monoclinic PbNp₂Br₈ in C2/m, monoclinic by r2SCAN+rVV10 → Np–Br nearest-neighbor distance 2.91 Å, Pb–Br nearest-neighbor distance 2.98 Å